Calculated properties

the bimolecular surface reaction of MoO2Br2 and SiH3 adsorbates to MoO2Br and SiH3Br adsorbates on the (111) face of molybdenum was studied in rev-vdW-DF2 (remark: this method puts whole depositions too far uphill), where its ΔEr (each adsorbed species calculated separately) equals 1.58 eV.